Computed values

Task: estimate the BLYP result for CaY3In8 (R3m) (remark: doubtful: it includes the strain energy of another functional's geometry).
Answer: formation enthalpy -0.21 eV atom⁻¹

Task: estimate the DFT (PBEsol) result for Cu2 S3 Si1 (No. 36).
Answer: formation enthalpy -0.49 eV atom⁻¹

Q: What does N12 give for C4 Nb1 Ta2 W1 (No. 160) (remark: doubtful: it includes the strain energy of another functional's geometry)?
A: The formation enthalpy is -0.46 eV atom⁻¹.

Task: estimate the rMS-RPBEl result for Ge1 O2 Si1 Sr6 (No. 31) (remark: doubtful: it includes the strain energy of another functional's geometry).
Answer: formation enthalpy -1.28 eV atom⁻¹

Q: What does HSE06 hybrid DFT give for Ga1 La1 Rh1 (No. 189) (remark: doubtful: it includes the strain energy of another functional's geometry)?
A: The formation enthalpy is -0.94 eV atom⁻¹.

Task: estimate the DFT (PBEsol) result for Rh2CoSn (I4/mmm).
Answer: formation enthalpy -0.21 eV atom⁻¹

Task: estimate the HSE06 hybrid DFT result for Ca1 Ge1 Pt1 (No. 14) (remark: doubtful: it includes the strain energy of another functional's geometry).
Answer: formation enthalpy -0.98 eV atom⁻¹

Task: estimate the r2SCAN meta-GGA result for Hg1 O14 V4 Zn3 (No. 5).
Answer: formation enthalpy -2.12 eV atom⁻¹